Computed values

At the r²SCAN level, a Ga atom (with a share of the trapped electrons; neighbours O at 1.84, 1.97 and 1.98 Å; nearest metal In at 2.93 Å; 1.61 Å from the defect) at an O vacancy (charge 0; the missing O was bonded to 1 In, 1 Ga and 1 Zn; nearest metals Ga at 1.6 Å, In at 2.4 Å, Zn at 2.5 Å, Zn at 2.8 Å and In at 3.0 Å) in InGaZnO$_4$ quenched into the amorphous state at 270 K ps⁻¹ (remark: such values missed their lab check; a learned potential made the glass; it may ionize in a larger cell) shows a C_Q(⁷¹Ga) of -18.0 MHz and an EFG tensor asymmetry of 0.46. According to LAK on r2SCAN geometries, a Ga atom (bonded to 5 O; 2.46 Å from the defect) at interstitial H (charge -1; as a hydroxyl; nearest metals Ga at 2.4 Å, Ga at 2.5 Å, Ga at 2.5 Å, Ga at 2.6 Å and Ga at 2.7 Å) in Ga$_2$O$_3$ in the amorphous state (remark: such values missed their lab check; a learned potential made the glass; metals trap two of the electrons, and in HSE06 such forms are almost never as stable as charge +1; includes a lasting rearrangement of the glass) has a C_Q(⁷¹Ga) of -12.8 MHz. According to r²SCAN, a Ga atom (bonded to 4 O; to 5 O without the defect; 3.72 Å from the defect) at interstitial H (charge +1; as a hydroxyl; nearest metals Zn at 2.5 Å, Zn at 2.5 Å, Zn at 2.5 Å, Ga at 3.2 Å and Ga at 3.2 Å) in amorphous phase of In-Ga-Zn-O with 1:2:1 cation stoichiometry (remark: such values missed their lab check; a learned potential made the glass) has a C_Q(⁷¹Ga) of 25.6 MHz and an EFG tensor asymmetry of 0.57.